Simulation summary

Mn2Fe4Ni (Imm2) by PBEsol (remark: doubtful: it relaxed to a cell whose proportions differ from the given one's by over 8%) → V/N 10.4 Å³ per atom
Ga6PAs5 (C2), (100) surface, 17.9 Å film by PBEsol+D3(BJ) (remark: doubtful: it includes the strain energy of another functional's geometry) → surface energy γ 0.97 J m-2
Ga4CoIrSc2(0 1 0) slab (Amm2, no. 38), d_slab = 8.1 Å by r2SCAN → work function 4.43 eV
Sn2NiAuPd(11-20) slab (P3m1, no. 156), d_slab = 6.6 Å by PBEsol → surface energy γ 0.96 J m-2
Al2GaN2P(11-20) slab (P3m1, no. 156), d_slab = 5.0 Å by r2SCAN → avg. NN distance rNN 1.928 angstrom, film thickness t from the outermost nuclear positions 4.397 angstrom, shortest interatomic distance d_min 1.808 angstrom
TlHBr2(1 0 0) slab (I4/mcm, no. 140), d_slab = 14.7 Å by HSE06 → calculated Eg (direct) 3.661 eV
LaYPdCu (F-43m), (110) surface, 7.5 Å film by optPBE-vdW → calculated bandgap energy 0.00 eV
Ni3Sb (Pm-3n), neutral O interstitial, 32-atom cell, Sb-rich by r2SCAN+rVV10 → formation enthalpy -0.31 eV
Al2InN3(1 0 0) slab (Imm2, no. 44), d_slab = 9.6 Å by TM → calculated Eg (direct) 1.623 eV
chalcopyrite magnesium silicon arsenide, Fe dopant on a Mg site, on 1 of 10 sublattice sites by HSE06 → lattice constant a 5.899 angstrom, lattice parameter c 10.70 angstrom, average distance from the dopant site to its 4 nearest neighbors 2.531 angstrom, volume change per atom -0.621 %
RbVOI4 (C2/m) by HSE06+D3(BJ) → largest local magnetic moment (spin contribution) 1.386 μB
MoW3 (P4/mmm, no. 123), neutral interstitial C atom, 32-atom simulation cell by HSE06 → D(E) averaged from about 0.4 eV below to about 0.4 eV above EF 0.408 states/eV per atom
L12-ordered CuAu3, Sc dopant on an Au site, on 1 of 24 sublattice sites by r2SCAN → D(E) averaged from about 0.4 eV below to about 0.4 eV above EF 0.316 states/eV per atom
PdRh2 (P-3m1, no. 164), neutral Rh vacancy, supercell of 27 atoms, under palladium-rich conditions by HSE06 (remark: doubtful: it includes the strain energy of another functional's geometry) → formation enthalpy 1.61 eV
Zn2MgBa (R-3m, no. 166) by HSE06 → elastic constant C33 49.04 GPa, elastic constant C44 3.08 GPa, polycrystalline Poisson's ratio ν (Hill average) 0.344
SnMn3Ge2 (P6/mmm, no. 191), Al dopant on a Sn site, on 1 of 6 sublattice sites by r2SCAN → ΔE_sub -0.07 eV